DFT results

| Formula | Space group | Case | Method | Remark | Result |
|---|---|---|---|---|---|
| SrGaAlTe2S2 | Pnc2 | - | r2SCAN | doubtful | reciprocal of the direction-averaged inverse hole effective mass 1.034 mₑ |
| Y2Ir3Ga | R-3m | - | HISS | - | computed VBM–CBM gap 0.0 eV |
| NbTiY2Ge2 | P-4m2 | - | r2SCAN+D3(BJ) | - | V/N 21 Å^3/atom |
| LiZnSBr | P3m1 | - | PBEsol | - | electron effective mass m* 0.21 mₑ |
| InAgSe2 | R-3m | -0.75% [1-100] uniaxial strain | HSEsol | - | elastic strain energy 0.259 meV per atom; uniaxial tensile stress (negative in compression) -0.622 GPa |
| Rb2AsPS4 | P1 | - | rev-vdW-DF2 | doubtful: it includes the strain energy of another functional's geometry | formation energy -0.7 eV atom⁻¹ |
| AuSrBaP | F-43m | - | MACE-MPA-0 (machine-learned potential) | without LO-TO splitting | highest optical phonon frequency at Γ 133 cm⁻¹ |
| SnPdCa | P4/nmm | - | PBEsol | - | V/N 24 Å^3/atom |